Calculated properties

According to phonons at Γ and the response to a field (r2SCAN), tetragonal GaInAg$_{2}$Te$_{4}$ (I-4) (temperature: 600, bands: hse06, carriers: holes, doping: 19) has a static dielectric constant ε$_{s}$ (AMSET input) of 12.3 and an effective polar optical phonon energy of 20 meV.
At the r2SCANh, of the electrons alone, at long wavelengths level, tetragonal Au$_{4}$SiO$_{8}$ (P-4m2) shows a birefringence Δn of 0.470 and a real part of the refractive index of 2.316.
According to PBEsol, hexagonal Zr$_{2}$CN (P6$_{3}$/mmc) has a volumetric mass density of 7.05 g/cc, an energy above the convex hull of competing phases of 39 meV atom⁻¹ and a N(E$_{F}$) of 0.16 per eV per atom.
According to r2SCAN, monoclinic NbLi$_{2}$Na$_{2}$O$_{4}$ (P2/c) has a smallest principal plasma frequency ħω_p of 0.05 eV, a ratio of the two largest principal plasma energies (smaller/larger) of 0.98, a solar absorptance of a flat surface of 66 %, a luminous transmittance in daylight (10 nm film) of 94 %, a Q$_{LSP}$ (−ε′/ε″) at 633 nm of 0.00 and a reflectivity at 633 nm of 9 %.
At the r2SCAN+U+rVV10 level, gamma-FeO(OH) (Cmc21) shows a volumetric mass density of 4.01 g/cc and an energy above the convex hull of competing phases of 31 meV atom⁻¹. Measurements on it find a density of 3.96 g/cm³ (lepidocrocite, γ, calculated from X-ray cell).
At the r2SCAN level, trigonal Be$_{31}$ZnO$_{32}$ (P3m1) shows a formation enthalpy of -2.91 eV atom⁻¹.
At the r2SCAN with the gap of HSE06, with independent particles level, monoclinic YSb$_{3}$Se$_{6}$ (P2$_{1}$/m) shows a highest principal refractive index n$_{max}$ (1310 nm) of 3.53.
At the r2SCAN level, orthorhombic HgCu$_{2}$SiSe$_{4}$ (Pmn2$_{1}$) shows a LTC in the direction of easiest heat flow at 300 K from the phonon Boltzmann equation at the r2SCAN level of 1.38 W/m·K.
At the r2SCAN level, the (210) surface plane of cubic Hg$_{3}$Ag (Pm-3m) shows a surface energy σ of 0.21 J/m^2.
At the r2SCAN level, cubic Lu$_{7}$SbSe$_{7}$ (F-43m) shows a bulk elastic modulus of 74 GPa.
According to HSE06, orthorhombic Ge$_{3}$AsP$_{3}$ (Pnma) has a mean atomic volume of 28.1 Å³ per atom.
According to r2SCAN, the (103) surface plane of tetragonal TaHf$_{2}$GaO$_{8}$ (I-42m) has a surface energy σ of 1.47 J/m^2.
According to HSE06, MgTa2S4 (Pnnm) (wavelength: 193) has a refractive index n at 193 nm from the HSE06 band structure of 2.94 and a HSE06 birefringence at 193 nm of 0.438.
According to r2SCAN, monoclinic Cd$_{3}$Hg$_{3}$Cs$_{4}$Te$_{6}$S$_{2}$ (C2) has a formation enthalpy of -0.79 eV atom⁻¹.
According to r2SCAN, from the optical spectrum, cubic LaSr$_{3}$O$_{4}$ (Pm-3m) has an intraband plasma frequency of 3.71 eV.
According to a learned potential, quasi-harmonic to first order, on a structure that the potential relaxed and DFT didn't, hexagonal Hf$_{3}$CaB$_{8}$ (P6/mmm) has an axial thermal expansivity (1/c)(dc/dT) at 300 K from an ML potential of 6.8 10⁻⁶/K.